Computed values

compound	space group	case	theory	hole mass (harmonic mean over directions) [m_e]
Ca1 P2 Zn2	P-3m1, trigonal	+0.75% isotropic strain within the (11-20) plane	GLLB-SC	0.258